Simulation summary

NbWS2Se2 in Cm, P substituting for S (next to 2 Nb and 1 W), 1 in 12; PBE+D3(BJ); density of states within about 0.4 eV of the Fermi level: 0.456 states/eV per atom
Nb2CP in P63/mmc; LDA; density of states within about 0.4 eV of the Fermi level: 0.347 states/eV per atom
YTaW4 in F-43m; PBEsol; density of states within about 0.4 eV of the Fermi level: 0.479 states/eV per atom
HfZr3Ge2Si6 in C2; r2SCAN; density of states within about 0.4 eV of the Fermi level: 0.300 states/eV per atom
Cd3SSe2 in P-3m1; PBE+D3(BJ); density of states within about 0.4 eV of the Fermi level: 0.136 states/eV per atom
Heusler LiPd2Ge in Fm-3m, neutral point defect V_Ge, simulation box of 32 atoms; LDA (remark: doubtful: the average over energy may be far from the value at the Fermi level itself, and can even change the other way); density of states within about 0.4 eV of the Fermi level: 0.466 states/eV per atom
GaAlPSb in R3m, neutral point defect Sb_Al, simulation box of 28 atoms; PBEsol; density of states within about 0.4 eV of the Fermi level: 0.124 states/eV per atom
Zr2N in P42/mnm, point defect Hf_Zr, 1 in every 16 substituted; r²SCAN+rVV10; density of states within about 0.4 eV of the Fermi level: 0.448 states/eV per atom
SrCuNiAs2 in I-4m2; PBEsol; density of states within about 0.4 eV of the Fermi level: 0.405 states/eV per atom
tetragonal tungsten disilicide in I4/mmm, -0.5% biaxial strain in the (001) plane; PBEsol; density of states within about 0.4 eV of the Fermi level: 0.130 states/eV per atom
Al4Zr2C5 in R-3m, Cd substituting for Al (site 2 of 2), 8.33% Cd; LDA; density of states within about 0.4 eV of the Fermi level: 0.189 states/eV per atom
Hf4CN3 in R-3m; SCAN; density of states within about 0.4 eV of the Fermi level: 0.231 states/eV per atom